First-principles data

A neutral indium-on-aluminum antisite defect (InAl) in Ga$_{2}$InAlO$_{6}$ (space group R3, rhombohedral) (pure-element reservoirs, 40-atom supercell) was studied in PBEsol, where its E$_{form}$ equals 4.15 eV.
Within r2SCAN, a neutral native tellurium interstitial (Te$_\text{i}$) in Sn$_{3}$SeTe$_{2}$ (space group P$\bar{3}$m1, trigonal) (pure-element reservoirs, 24-atom supercell) (remark: doubtful: it includes the strain energy of another functional's geometry) is found to have an E$_{form}$ of 3.26 eV.